First-principles data

We ran DFT-r2SCAN on Ni at the Cu(111)/N-terminated wurtzite AlN(000-1) coincidence interface (energetically preferred site, 0.72 nm² of interface per solute atom, 13:9 surface cells matched at 13.9°, mismatch strain of -2.2% and -2.2% taken up by AlN) (remark: an idealized interface, with no sites tried inside the AlN) and found that its shortest Ni-Cu distance from the solute is 2.47 Å, its Bader charge of the Ni solute is -0.12 e, its Hirshfeld magnetic moment of the Ni solute is 0.00 μB and its Voronoi volume of the Ni solute is 11.1 Å³.